crystal; symmetry; theory; bulk modulus [GPa]
monoclinic Cu2MgSiO4; C2/m; SevenNet-l3i5 (machine-learned potential); 143